- Si dangling bond (backed by three C) with added OH near the interface of SiO2 on the polar faces of 4H-SiC (model 3), 0.7 Å into the 4H-SiC from interface 1, the Si face, (0001), of 4H-SiC against SiO2: HISS (remark: one site in one model; shallow levels aren't counted; a lower structure may be missing; its depth differs with its charge) charge state stable throughout the bandgap of 4H-SiC 0.00 e